Computed values

NiCl2 on the Ni-terminated (100) surface of δ-Ni2Si (axes b < a < c) bearing 7.6 CH3 species per nm², 1.05 nm² cell; rev-vdW-DF2 (remark: the search may have missed a lower arrangement of the layer); q_ads (Bader): -0.77 e; ΔWF on adsorption: 0.48 eV; ω_max of the adsorbate (harmonic): 340 1/cm
GaMe3 adsorbed on graphite(0001), coverage 0.77 per nm², intact; r2SCAN+rVV10; adsorbate net charge from Bader analysis: -0.01 e; adsorbate-induced work-function shift, Δφ: 0.07 eV
SiH3Cl adsorbed on Ni/Si-terminated NiSi(111) precovered with 8.6 CO per nm², 1.16 nm² cell; rev-vdW-DF2 (remark: the surface itself rearranges); q_ads (Bader): 0.03 e; ΔWF on adsorption: -0.31 eV; ω_max of the adsorbate (harmonic): 2232 1/cm
SiH3N(CH3)2 adsorbed on the Si-terminated (10-12) face of NbSi2 after preadsorption of 3.9 N(CH3)2 species per nm², 1.53 nm² cell; rev-vdW-DF2 (remark: an adsorbed state may be short-lived); q_ads (Bader): 0.00 e; ΔWF on adsorption: -0.02 eV; ω_max of the adsorbate (harmonic): 3001 1/cm
atomic I adsorbed on Ru(0001) precovered with 1.9 chd per nm², 1.59 nm² cell, chd: 1,3-cyclohexadiene; rev-vdW-DF2; q_ads (Bader): -0.21 e; ΔWF on adsorption: 0.27 eV; ω_max of the adsorbate (harmonic): 121 1/cm
cyclo[CH2CH2CH2CH2CH] on the Al-terminated D0₂₃-ZrAl3 (110) facet; rev-vdW-DF2; q_ads (Bader): -0.75 e; work function change upon adsorption at one adsorbate per 1.47 nm²: -0.05 eV; ω_max of the adsorbate (harmonic): 2994 1/cm
MoBr2 adsorbed on silicon-terminated Mo3Si(110) after deposition of 17.7 at./nm² of silicon, 1.35 nm² cell; rev-vdW-DF2 (remark: the surface itself rearranges; the search may have missed a lower arrangement of the layer); q_ads (Bader): -0.54 e; ΔWF on adsorption: 0.33 eV; ω_max of the adsorbate (harmonic): 254 1/cm
CHCHCHCHCH adsorbed on Al-terminated Ni2Al3(10-11); rev-vdW-DF2; q_ads (Bader): -3.53 e; work function change upon adsorption at one adsorbate per 1.21 nm²: 0.03 eV; ω_max of the adsorbate (harmonic): 2974 1/cm
SiH2Cl adsorbed on Si-terminated MnP-type RhSi(011) (axes b < a < c) precovered with 4.4 CH2CHCH2 per nm², 1.58 nm² cell; rev-vdW-DF2 (remark: the layer rearranges into a higher form than its reference, and a lower one may exist); q_ads (Bader): 0.14 e; ΔWF on adsorption: -0.01 eV; ω_max of the adsorbate (harmonic): 2175 1/cm
cyclo[C(CH$_3$)(NCH$_3$)N(CH$_3$)Si] surface species on cobalt (0001); rev-vdW-DF2; q_ads (Bader): -0.15 e; work function change upon adsorption at one adsorbate per 0.85 nm²: -1.31 eV; ω_max of the adsorbate (harmonic): 3004 1/cm
Rh(EtCp)(CO)2 adsorbed on Rh(111) precovered with 5.7 NH per nm², 1.57 nm² cell; rev-vdW-DF2; q_ads (Bader): -0.34 e; ΔWF on adsorption: -0.01 eV; ω_max of the adsorbate (harmonic): 3145 1/cm
SiHC(CH3)(NCH3)2 adsorbed on Ni(111); rev-vdW-DF2 (remark: some starts fell apart, so it may be short-lived); q_ads (Bader): -0.29 e; work function change upon adsorption at one adsorbate per 0.85 nm²: -1.42 eV; ω_max of the adsorbate (harmonic): 3050 1/cm